At the r²SCAN+rVV10 level, the band of the O-H stretch of OH bonded to Si (one mode per cell) at the reacting site after the step Hf-O-H* + TiCl4 → Hf-O-TiCl3* + HCl (earlier: HfCl4 binds at O-H and loses Cl as HCl, then H2O replaces the grafted group's Cl with OH, releasing HCl (three times)) on α-cristobalite SiO2(101) with 4.9 single silanols per nm² (1.6 nm² cell) (remark: the product may have lower forms) shows a mean internuclear distance r of the bonds taking part in the stretch of 0.962 angstrom and a longitudinal Cartesian force constant between the bonded atoms of 50.0 eV/Å².